Compound & Symmetry & Functional & Result & measured \\
\hline
Mn5(HAsO4)2(AsO4)2·10H2O & P-1 & r²SCAN+U shifted to the HSE06 gap & long-wavelength refractive index 1.64; high-frequency relative permittivity 2.68; refractive index at a wavelength of 589 nm 1.66; long-wavelength birefringence 0.039; birefringence value (Δn) at λ = 589 nm 0.042; Abbe coefficient 47 & refractive index = 1.601 (geigerite, at 589 nm, least principal value) \\
triclinic C$_{15}$H$_{11}$Cl$_{2}$NO$_{4}$ & P$\bar{1}$, #2 & r²SCAN+rVV10 shifted to the HSE06 gap & long-wavelength refractive index 1.78; high-frequency relative permittivity 3.18; refractive index at a wavelength of 589 nm 1.84; long-wavelength birefringence 0.259; birefringence value (Δn) at λ = 589 nm 0.299; Abbe coefficient 19 & - \\
cubic LaLiFr$_{2}$I$_{6}$ & Fm$\bar{3}$m, #225 & r²SCAN+rVV10 shifted to the HSE06 gap & long-wavelength refractive index 1.95; high-frequency relative permittivity 3.81; refractive index at a wavelength of 589 nm 2.02; Abbe coefficient 19; photon energy at which the direct absorption coefficient reaches 1 μm⁻¹ 4.15 eV; calculated onset–gap separation (E$_{onset}$ − E$_{gap}$) 0.08 eV & - \\
Na2Lu(CO3)2F & C2/c & r²SCAN shifted to the HSE06 gap & long-wavelength refractive index 1.58; high-frequency relative permittivity 2.49; refractive index at a wavelength of 589 nm 1.59; long-wavelength birefringence 0.069; birefringence value (Δn) at λ = 589 nm 0.072; Abbe coefficient 67 & - \\
rhombohedral PuLa$_{3}$Rb$_{3}$O$_{8}$ & R$\bar{3}$m, #166 & r²SCAN shifted to the HSE06 gap & long-wavelength refractive index 1.79; high-frequency relative permittivity 3.20; refractive index at a wavelength of 589 nm 1.82; long-wavelength birefringence 0.120; birefringence value (Δn) at λ = 589 nm 0.132; Abbe coefficient 38 & - \\
tetragonal PdRb$_{2}$FrF$_{5}$ & P4/mbm, #127 & r²SCAN shifted to the HSE06 gap & long-wavelength refractive index 1.56; high-frequency relative permittivity 2.44; refractive index at a wavelength of 589 nm 1.57; long-wavelength birefringence 0.018; birefringence value (Δn) at λ = 589 nm 0.019; Abbe coefficient 62 & - \\
MgHg2CdS4 & I-42m & r²SCAN+rVV10 shifted to the HSE06 gap & long-wavelength refractive index 2.43; high-frequency relative permittivity 5.93; refractive index at a wavelength of 589 nm 2.69; long-wavelength birefringence 0.015; birefringence value (Δn) at λ = 589 nm 0.019; photon energy at which the direct absorption coefficient reaches 1 μm⁻¹ 1.76 eV & - \\
monoclinic PuTl$_{2}$NaF$_{6}$ & C2/m, #12 & r²SCAN shifted to the HSE06 gap & long-wavelength refractive index 1.70; high-frequency relative permittivity 2.89; refractive index at a wavelength of 589 nm 1.73; long-wavelength birefringence 0.019; birefringence value (Δn) at λ = 589 nm 0.022; photon energy at which the direct absorption coefficient reaches 1 μm⁻¹ 3.52 eV & - \\